Within HSE06 ΔSCF on r²SCAN+rVV10 geometries, a Si atom (in C2H8NSi; bonded to 2 H and N, and to O of the surface) of reacted SiH3(NMe2) (split into C2H8NSi (on O) and H (on Si)) on SiO₂ (amorphous, dried, strained and exposed Si, free OH: 1.4/nm²) (adsorbate coverage of 0.69 per nm²) (remark: its lab check passed, but had no case like this; one small patch, and a learned potential made the glass; the surface is metastable, as it has a lower form; other products may be lower) is found to have a Si 2p3/2 core ionization energy (relative to the vacuum level of the surface with no adsorbate, calibrated using one experimental peak) of 107.34 eV and a Si 2p3/2 binding energy shift relative to the substrate peak of -1.51 eV. the CO₂/Rh(100) adsorption system was studied in optB88-vdW//rev-vdW-DF2 (remark: the same calculation in rev-vdW-DF2 missed its lab check on binding energies), where its harmonic ΔG_ads at 200 °C, 10 Pa equals 0.76 eV, its harmonic ΔG_ads at 300 °C, 10 Pa equals 1.00 eV and its harmonic ΔG_ads at 400 °C, 10 Pa equals 1.25 eV. The ligand transfer F* + Hacac → acac* + HF, which hands acac to a top In atom (originally bonded to 3 O and 3 F) on fluorinated bixbyite In2O3(111), with 3.4 F per nm² (1.78 nm² cell) was studied in RPBE//r²SCAN+rVV10 (remark: r2SCAN+rVV10 missed its lab check on barriers; a barrierless path may exist; no saddle was found; the barrier may be largely the molecule's release from another site; the ligand ends on another atom; the reagent may bind far more strongly at the surface's O), where its intrinsic activation energy (relative to the adsorbed reactant) equals 0.33 eV. Within r²SCAN+rVV10, one Ar atom in amorphous ZrSiO4 (remark: not checked against measurements; a learned potential made the glass) is found to have an E(host + gas) − E(host) − E(free gas) at the most stable site (median of 5 cells) of 0.25 eV and a ΔE_sol with ZPE (most stable site, relative to the free gas, < 0 if bound, median of 5 cells) of 0.28 eV. Within r2SCAN, antipolar orthorhombic (Pbca) ZrO2 with Ti on 12.5% of the cation sites (clamped to the polar phase's (111) plane at 0% biaxial strain, in its own lowest orientation, one quasi-random Zr28Ti4O64 cell) (remark: not checked against measurements) is found to have a film energy relative to the polar orthorhombic phase (Pca2_1) film of 4.3 meV per formula unit. the cleavage of the Si–N bond by H₃PO₄ in water for the SiF₃-NHCH₃ cluster model of SiCN (3 added explicit waters, c(etchant) = 1 mol/L, along the associative path) was studied in ωB97M-V/C-PCM//B3LYP-D4 (remark: this method missed its lab check; ωB97M-V's Si-N barriers are far below those from measured etch rates), where its largest free energy barrier at 25 °C measured from the reactants or any preceding minimum equals 66.0 kJ mol⁻¹ and its log10 of the pseudo-first-order Eyring rate constant per bond in s⁻¹ at 25 °C and 1 mol/L etchant equals 1.2. The band of the bend of OH bonded to Ga (the lower in wavenumber of 2 such; one mode per cell) at the reacting site after the step O-H* + AlMe3 → O-AlMe2* + CH4 on InGaZnO₄ (amorphous, surface OH: 6.9 nm⁻²) (1.2 nm² surface cell) was studied in PBEsol (remark: not checked against measurements; one small patch, and a learned potential made the glass; the product may have lower forms; rough, from few k-points), where its IIR per cell (in-plane, x + y) equals 200 km/mol. A hafnium substitutional on tantalum in B1 TaC was studied in r2SCAN (remark: not checked against measurements), where its relaxation volume ΔV_rel equals 2.3 Å³, its dE_f/dε for biaxial strain in the (001) plane, tension positive equals -79 meV/% and its dE_f/dε (uniaxial stress ∥ [100], tensile ε > 0) equals -33 meV/%. An ordered monolayer of the sulfonic acid C12H26O3S (R-SO3H → RSO3* + H*, R = dodecyl, H* on a surface anion) on α-Al₂O₃ (surface orientation (1-102), no adsorbates) (packing density 4.11 molecules/nm², 1 per supercell) was studied in rev-vdW-DF2, where its count of tail torsion angles in the gauche state equals 0 per cell, its mean count of surface attachment bonds equals 2 per molecule and its mean O_ads–Al_surf bond length equals 1.92 Å. Within r²SCAN+rVV10, a ferroelectric Pca2_1 Hf₀.₅Zr₀.₅O₂(001) film sandwiched between Mo(110) electrodes under short-circuit conditions (8-cation-layer film, cation-ordered, strained bcc Mo electrodes matching the film, abrupt single domain, cubic fluorite taken as zero polarization, Pt in place of Mo in the top electrode's first plane, the top interface at the tail of P) (remark: not checked against measurements; an electrode reconstructed) is found to have an out-of-plane polarization change ΔPz from cubic fluorite to the film-center structure at zero field of 47.2 μC/cm2, an electric displacement field at the center of the film of 45.3 μC/cm2 and a mid-film ε⊥ (vs. bulk clamped to the film's in-plane lattice) of 0.2 %. the oxo-transfer reaction Ir(CH₂CHCH₂)(CO)₂ + N₂O → IrO(CH₂CHCH₂)(CO)₂ + N₂ in the gas phase was studied in transition-state theory with Eckart tunneling on CCSD(T)//ωB97X-D3(BJ) (remark: the same calculation in ωB97M-V missed its lab check on rates; a far lower saddle may exist; its basis overbinds saddles with such heavy atoms, so the barrier is probably too low), where its log₁₀ of the second-order rate constant (cm³ molecule⁻¹ s⁻¹) in the infinite-pressure limit at 100 °C equals -36.2, its log₁₀ of the second-order rate constant (cm³ molecule⁻¹ s⁻¹) in the infinite-pressure limit at 200 °C equals -31.2, its log₁₀ of the second-order rate constant (cm³ molecule⁻¹ s⁻¹) in the infinite-pressure limit at 300 °C equals -28.0 and its log₁₀ of the second-order rate constant (cm³ molecule⁻¹ s⁻¹) in the infinite-pressure limit at 400 °C equals -25.7. A C atom (in C3H7O; bonded to H, O and 2 C) of the adsorbed product of the step Ti(OiPr)4 → Ti(OiPr)3* + OiPr* on bare, unpassivated (100) TiN (adsorbate coverage of 0.86 per nm²) was studied in r²SCAN ΔSCF on r²SCAN+rVV10 geometries (remark: its lab check passed, but had no case like this; not fully relaxed in its magnetic state; the product may have lower forms; the hole is probably overscreened in this small cell), where its C 1s core-level binding energy relative to EF (calibrated against one experimental peak) equals 287.51 eV. Within r²SCAN+rVV10//rev-vdW-DF2, SiH₂Cl₂* → SiHCl₂* + H* on Cl-precovered, Si-terminated Mo₃Si(110) (8.9 Cl/nm²) (supercell area of 1.35 nm²) (remark: the same calculation in rev-vdW-DF2 missed its lab check on clean surfaces' barriers; the barrier may be too low, as DFT didn't follow the whole path; it binds differently on the clean surface) is found to have a ΔEa,app (covered − clean), with gas-phase reference states of 3.12 eV. Ga migration by the vacancy mechanism in HfN (Fm-3m) (on Hf's site, paired with a vacancy of Hf) was studied in optB86b-vdW on r²SCAN geometries (remark: the same calculation in r2SCAN missed its lab check), where its diffusion activation energy at constant vacancy concentration equals 3.28 eV. Within r²SCAN on HSE06 geometries, a fluorine substitutional on oxygen paired with a carbon substitutional on oxygen in ordered Hf₀.₅Zr₀.₅O₂ (Pc) (polar orthorhombic, alternating Hf and Zr (001) layers, -2 charge state, spin 1/2, occupying the O site coordinated by 1 Hf and 2 Zr (average distance 2.11 Å) and the O site coordinated by 2 Hf and 2 Zr (average distance 2.19 Å), near-C1 point symmetry) is found to have a N↑ − N↓ summed over all C atoms of 0.00 electrons, a N↑ − N↓ summed over all F atoms of 0.02 electrons, a N↑ − N↓ summed over all Hf atoms of 0.14 electrons, a N↑ − N↓ summed over all O atoms of 0.29 electrons and a N↑ − N↓ summed over all Zr atoms of 0.56 electrons. A magnesium substitutional on gallium paired with an arsenic substitutional on nitrogen in wurtzite GaN (lowest-energy configuration for each charge state) was studied in DD-r²SCAN (remark: the pair may not be bound; not checked against measurements), where its charge-state -1 relaxation volume, Fermi level pinned to the valence band edge equals 19.0 Å³, its charge-state -1 relaxation volume, Fermi level pinned to the conduction band edge equals 12.9 Å³, its strain derivative of the defect formation energy, dE_f/dε, for biaxial tension in the (001) plane, q = -1, EF at the VBM equals -391 meV/% and its formation energy change per unit tensile strain under [100] uniaxial stress, q = -1, EF at the valence band maximum equals -132 meV/%. A Ga atom (bonded to 4 O at 1.81 to 1.87 Å) (the lower in coupling of 2 such) in amorphous In-Ga-Zn-O (In:Ga:Zn = 1:2:1) (undefected host, quenched structure no. 6) was studied in r2SCAN (remark: such values missed their lab check; a learned potential made the glass), where its NQCC C_Q for Ga-71 equals 10.7 MHz and its asymmetry ηQ of the quadrupole coupling tensor equals 0.47. An N atom (in C8H21N2Si; bonded to H, C and Si) of reacted SiH2(NHtBu)2 (split into C8H21N2Si (on O) and H (on Mo)) on Mo(110), with half a layer of O in threefold hollows (2×1) (coverage 0.55 per nm²) was studied in r²SCAN ΔSCF on r²SCAN+rVV10 geometries (remark: not checked against measurements; other products may be lower), where its core-level N 1s binding-energy shift (relative to N bonded to H, C and Si in gaseous SiH2(NHtBu)2, after adding the adsorbate-free surface's work function) equals 0.03 eV, its initial-state part of the N 1s shift (relative to N bonded to H, C and Si in gaseous SiH2(NHtBu)2, after adding the adsorbate-free surface's work function) equals 1.60 eV and its final-state (screening) part of the N 1s shift (relative to N bonded to H, C and Si in gaseous SiH2(NHtBu)2, after adding the adsorbate-free surface's work function) equals -1.57 eV. wurtzite-type GaN containing 2.08 at.% substitutional phosphorus on an anion basis (fully relaxed Ga₄₈PN₄₇ supercell) was studied in r²SCAN+rVV10, where its effective coordination number (ECN) of Ga equals 4.0, its mean interatomic distance from Ga to its bonded neighbors equals 1.950 Å, its effective coordination number (ECN) of N equals 4.0, its mean interatomic distance from N to its bonded neighbors equals 1.948 Å, its effective coordination number (ECN) of P equals 4.0 and its mean interatomic distance from P to its bonded neighbors equals 2.203 Å. Within r2SCAN, interstitial aluminum in Ta₄N₃ (I4/mmm) (ordered-vacancy NaCl-type structure) is found to have a QTAIM atomic charge q(Al) of 0.86 e, an atomic magnetic moment of aluminum of 0 μ_B, a relaxation volume ΔV_rel of 14.3 Å³ and a minimum Al-Ta distance of 2.35 Å. The mean spectrum of 64 random O atoms in amorphous oxide of In and Ga in the atomic ratio 1:5 (without defects, with a broadening of 1 eV, energy calibration based on the measured peak position of ZnO) was studied in r²SCAN with half a core hole (remark: such values missed their lab check; a learned potential made the glass), where its rising-edge energy at 0.25 Mb in the O K-edge absorption spectrum equals 532.68 eV, its O K-edge absorption centroid position in the 528–548 eV window equals 539.28 eV, its O K-edge XANES peak energy (peak 1 of 2) equals 535.1 eV and its O K-edge XAS peak position (peak 2 of 2) equals 539.2 eV. the gas-phase addition Mo((CH3)3CN)2Cl2 + BCl3 → Mo(BCl2NC(CH3)3)((CH3)3CN)Cl3 was studied in ωB97M-V//ωB97X-D3(BJ), where its Eckart tunneling correction factor for the highest transition state at 100 °C equals 1, its Eckart tunneling correction factor for the highest transition state at 200 °C equals 1, its Eckart tunneling correction factor for the highest transition state at 300 °C equals 1 and its Eckart tunneling correction factor for the highest transition state at 400 °C equals 1. (Al, P) co-doped monoclinic HfO₂ (P21/c) with 9.38% Al and 9.38% P on the cation sites (zero external stress, random alloy modelled by one Hf₂₆Al₃P₃O₆₄ SQS) was studied in HSE06 (remark: not checked against measurements), where its calculated band gap (counting any defect levels) equals 5.63 eV. An F atom (bonded to Si of the surface; one of 3 alike) of reacted SF4 (split into FS (on Si) and 3 × F (on Si)) on clean (100) surface of silicon with p(2×2) ordering of buckled dimers (adsorbate coverage of 0.85 per nm²) was studied in HSE06 ΔSCF on r²SCAN+rVV10 geometries (remark: not checked against measurements; other products may be lower), where its ΔBE F 1s vs. gaseous SF₄ reference averaged over 4 F atoms bonded to S equals -3.66 eV. a t-HfO₂ (100) slab in vacuum (P42/nmc, 5 cation layers) (Miller indices referred to a 3.6 × 3.6 × 5.2 Å cell, clean surface) was studied in HSE06 on r²SCAN+rVV10 geometries (remark: not checked against measurements; it may have no barrier to the lower form; only metastable), where its surface energy per unit area (mean of both faces) equals 1.60 J/m2, its excess energy over the monoclinic bulk crystal (space group P21/c) equals 890.5 meV per cation and its vacuum-level difference ΔE_vac between the two sides (absolute value) equals 0.00 eV. An O atom (bonded to 1 Ga and 2 Zn; 2.59 Å from the defect) at an O vacancy holding one H (charge -1; as H on metal; the missing O was bonded to 1 In and 2 Ga; nearest metals Ga at 1.7 Å, In at 1.8 Å, Ga at 2.1 Å, Ga at 3.0 Å and Ga at 3.5 Å) in amorphous In-Ga-Zn-O (In:Ga:Zn = 2:3:1) was studied in r2SCAN (remark: such values missed their lab check; a learned potential made the glass; the structure isn't a minimum in HSE06; metals trap two of the electrons, and in HSE06 such forms are almost never as stable as charge +1; includes a lasting rearrangement of the glass), where its C_Q(¹⁷O) equals 4.24 MHz and its asymmetry ηQ of the quadrupole coupling tensor equals 0.79. Within r2SCAN, O-vacancy defect near the interface between HfO₂ and Ge(001) (0.4 Å into the amorphous HfO2 from interface 1, the upper (001) face of Ge against HfO2, total charge +2, reaction: H in the O vacancy + H on a nearby anion → the vacancy + H2) (remark: one path at one site in one model; only H's modes are counted; not checked against measurements) is found to have a ZPE(TS) − ZPE(initial state), H isotope of -0.125 eV, a zero-point energy contribution to the forward reaction barrier for deuterium of -0.089 eV, a ZPE(transition state) − ZPE(final state) for hydrogen of -0.074 eV, a change in reverse barrier height due to zero-point energy, D case of -0.053 eV, a zero-point vibrational energy (ZPVE) correction to the energy of reaction, with H of -0.051 eV and a ΔZPE of reaction for D of -0.036 eV. An ordered monolayer of the thiol C11H25NS (R-SH → RS* + ½ H2, R = 11-aminoundecyl) on clean cobalt (0001) surface (packing density 3.81 molecules/nm², 1 per supercell) was studied in rev-vdW-DF2, where its count of tail torsion angles in the gauche state equals 0 per cell, its mean count of surface attachment bonds equals 3 per molecule and its mean S_ads–Co_surf bond length equals 2.24 Å. The ligand transfer F* + HBr → Br* + HF, which hands Br to a top Zr atom (originally bonded to 6 F) on β-ZrF4(100) (1.54 nm² cell) was studied in transition-state theory on rev-vdW-DF2//r²SCAN+rVV10 (remark: r2SCAN+rVV10 missed its lab check on barriers; a barrierless path may exist; the products lie above the transition state), where its log10 r (r in s⁻¹ per free site) from the gas phase at 1 Torr, 150 °C equals 1.1, its log10 r (r in s⁻¹ per free site) from the gas phase at 1 Torr, 250 °C equals 1.3, its log10 r (r in s⁻¹ per free site) from the gas phase at 1 Torr, 350 °C equals 1.4, its log10 k_ads→TS (s⁻¹) at 150 °C, adsorbed state as reactant equals 6.9, its log10 k_ads→TS (s⁻¹) at 250 °C, adsorbed state as reactant equals 8.0 and its log10 k_ads→TS (s⁻¹) at 350 °C, adsorbed state as reactant equals 8.7. the reaction SiH3N(CH3)2* → SiH2N(CH3)2* + H* on Si-terminated PtSi(011) (axes b < a < c) precovered with 3.8 CH2CHCH2 per nm² (supercell area of 1.58 nm²) was studied in harmonic transition-state theory on RPBE//rev-vdW-DF2 (remark: any barrier to entering the layer is left out; may be too fast, as any rise to the separated fragments isn't counted), where its decadic logarithm of the reactive sticking coefficient at 300 °C in the absence of blocking by the layer equals -21.0. the reaction MoO₂Cl₂* + SiI₃* → MoO₂Cl* + SiClI₃* on hexagonal MoSi₂(10-11) with Si termination was studied in harmonic transition-state theory on RPBE//rev-vdW-DF2 (remark: the surface itself rearranges; an adsorbate has partly split; a lower path, on which other bonds change too, may exist), where its 200 °C forward rate constant per site at unit coverages, log10(k/s⁻¹) equals -4.1, its 300 °C forward rate constant per site at unit coverages, log10(k/s⁻¹) equals -1.1 and its 400 °C forward rate constant per site at unit coverages, log10(k/s⁻¹) equals 1.0. N at the Σ9 (114)[1-10] symmetric tilt grain boundary in bcc W (1.17 solute atoms per nm²) was studied in PBEsol (remark: the same calculation in r2SCAN missed its lab check), where its most negative segregation energy among the sites, from the most stable site in bulk W (negative = attractive) equals -2.53 eV.